Simulation summary

crystal  case  theory  remark  result
Cu substituting for Si at the coincidence interface of Si-terminated CoSi2(111) with N-terminated WC-type TaN(0001)  most stable site, one solute atom per 0.86 nm², matched at 7:12 surface cells, rotated by 10.9°, TaN strained by -2.2% and -2.2%  r²SCAN  an idealized interface, with no sites tried inside the TaN; a lower structure may exist; the clean interface may be only metastable  solute-to-nearest-Si distance for the Cu solute 2.39 angstrom; solute-to-nearest-Co distance for the Cu solute 2.47 angstrom; solute-to-nearest-N distance for the Cu solute 2.96 angstrom; QTAIM charge of the Cu solute -0.01 e; Voronoi volume of the Cu solute 13.5 Å3
Cu substituting for Si at the coincidence interface of tetragonal MoSi2(110) with O-terminated α-quartz SiO2(0001)  most stable site, one solute atom per 1.59 nm², matched at 9:7 surface cells, rotated by 19°, SiO2 strained by 4.4% and 4%  r²SCAN  an idealized interface, with no sites tried inside the SiO2; the partner has distorted  solute-to-nearest-Si distance for the Cu solute 2.35 angstrom; solute-to-nearest-Mo distance for the Cu solute 2.57 angstrom; solute-to-nearest-O distance for the Cu solute 3.18 angstrom; QTAIM charge of the Cu solute -0.23 e; Voronoi volume of the Cu solute 16.1 Å3